Calculated properties

PET-MAD-S 1.6 (machine-learned potential) gives rhodium (Rh) (uniaxial ε_[111] = +2.4%, ε⊥ = 0) a total energy per atom referenced to zero strain of 10.66 meV/atom and a σ (uniaxial, tension positive) of 9.942 GPa.

r2SCAN meta-GGA gives ordered Cd₀.₂Zn₀.₈Se₀.₆Te₀.₄ (Cm, no. 8) ((001) biaxial strain, ε = +0.8%) a total energy per atom referenced to zero strain of 0.839 meV/atom and an average in-plane normal stress (+ tensile, − compressive) of 0.638 GPa.

GFN1-xTB (tight binding) gives Rh₈Cu intermetallic (I4/mmm, no. 139) (shear strain of +3% between the [001] and [100] directions) a total energy per atom referenced to zero strain of 2.002 meV/atom and a shear stress of 1.634 GPa.

MACE-MPA-0 (machine-learned potential) predicts that Nb₄ZnC₂As (P6̄m2, no. 187) (biaxially strained by +1.5% in the (0001) plane, cell otherwise fixed) has a total energy per atom referenced to zero strain of 7.780 meV/atom and an average in-plane normal stress (+ tensile, − compressive) of 5.436 GPa.

MACE-MPA-0 (machine-learned potential) gives Ru₃OsTe₄Se₄ (C2/m, no. 12) (uniaxial ε_[100] = +1.5%, ε⊥ = 0) a total energy per atom referenced to zero strain of 2.334 meV/atom and a σ (uniaxial, tension positive) of 2.296 GPa.

PET-OMat-S+D3(BJ) (machine-learned potential) gives ordered HfS₀.₅Se₁.₅ (P3m1, no. 156) ((0001) biaxial strain, ε = -3%) a total energy per atom referenced to zero strain of 18.75 meV/atom and an average in-plane normal stress (+ tensile, − compressive) of -4.351 GPa.

PET-OMAD-S (machine-learned potential) predicts that 21H-SiC (P3m1) (+1.5% biaxial strain in the (0001) plane) has a total energy per atom referenced to zero strain of 8.007 meV/atom and an average in-plane normal stress (+ tensile, − compressive) of 8.033 GPa.

PET-OMat-S (machine-learned potential) predicts that ordered Zn₀.₅Cd₀.₅Te (P4̄m2, no. 115) (uniaxial [110] strain of -1.5%) has a total energy per atom referenced to zero strain of 0.628 meV/atom and a σ (uniaxial, tension positive) of -0.414 GPa.

MACE-MPA-0 (machine-learned potential) gives B-tantalum pentoxide (C2/c, no. 15) (uniaxial [100] strain of +1.5%) a total energy per atom referenced to zero strain of 1.949 meV/atom and a σ (uniaxial, tension positive) of 3.349 GPa.

r2SCAN meta-GGA predicts that TaNb3P8 (P1) (+3.6% biaxial strain in the (001) plane) has a total energy per atom referenced to zero strain of 37.16 meV/atom and an average in-plane normal stress (+ tensile, − compressive) of 9.680 GPa.

PET-OMat-S (machine-learned potential) gives the zirconium platinum silicide Zr₃Pt₂Si₄ (C2/m, no. 12) ((010) biaxial strain, ε = +1.5%) a total energy per atom referenced to zero strain of 4.276 meV/atom and an average in-plane normal stress (+ tensile, − compressive) of 2.654 GPa.

PET-OMat-S (machine-learned potential) predicts that Fe5Al6 (Immm) (+1% biaxial strain in the (010) plane) has a total energy per atom referenced to zero strain of 1.501 meV/atom and an average in-plane normal stress (+ tensile, − compressive) of 1.846 GPa.

r2SCAN+rVV10 predicts that ferroelectric perovskite cadmium titanate (Pna2₁, no. 33) ((010) biaxial strain, ε = -2.25%) has a total energy per atom referenced to zero strain of 13.53 meV/atom and an average in-plane normal stress (+ tensile, − compressive) of -8.819 GPa.

r2SCAN meta-GGA predicts that lanthanum zirconate (La₂Zr₂O₇) (C2/m, no. 12) ((001) biaxial strain, ε = +1.5%) has a total energy per atom referenced to zero strain of 3.594 meV/atom and an average in-plane normal stress (+ tensile, − compressive) of 2.190 GPa.

EAM (force field) gives FeCoPd₄Ni₁₀ intermetallic (C2/m, no. 12) (uniaxial [010] strain of +1%) a total energy per atom referenced to zero strain of 0.548 meV/atom and a σ (uniaxial, tension positive) of 1.432 GPa.

MACE-MPA-0 (machine-learned potential) gives B20 chromium monogermanide (P2₁3, no. 198) ((001) biaxial strain, ε = -3%) a total energy per atom referenced to zero strain of 23.82 meV/atom and an average in-plane normal stress (+ tensile, − compressive) of -9.736 GPa.